Simulation summary

low-density amorphous structure of InGaZnO$_{4}$ at 5.24 grams per cubic centimetre, In atom (bonded to 4 O; to 5 O without the defect; 2.72 Å from the defect) at an O vacancy holding two H (charge +2; as one H on metal and a hydroxyl; the missing O was bonded to 2 In and 2 Zn; nearest metals Zn at 1.9 Å, Zn at 2.0 Å, In at 2.3 Å, In at 2.7 Å and Ga at 3.5 Å) by LAK on r2SCAN geometries (remark: such values missed their lab check, which had only other elements; a learned potential made the glass) -> ¹¹⁵In quadrupole coupling C_Q (eQV_zz/h) -106 MHz